Computed values

gaseous V(NH2), name: amidovanadium; B2GP-PLYP-D3(BJ)//ωB97X-D3(BJ) (remark: the triplet is spin-contaminated, so the true gap may differ much); electronic energy of the triplet relative to the quintet: 0.48 eV
gaseous MnCp(OH)⁺, quintet, cation of: (cyclopentadienyl)(hydroxo)manganese; r²SCAN-D4//ωB97X-D3(BJ); electronic energy of the triplet relative to the quintet: 0.29 eV
gaseous WCl3⁻, quintet, anion of: tungsten trichloride; ωB97M-V//ωB97X-D3(BJ) (remark: the triplet is spin-contaminated, so the true gap may differ much); electronic energy of the triplet relative to the quintet: 0.45 eV
gaseous RuFCl2⁻, quintet, anion of: dichlorofluororuthenium; PBE0-D3(BJ)//ωB97X-D3(BJ); electronic energy of the triplet relative to the quintet: 0.45 eV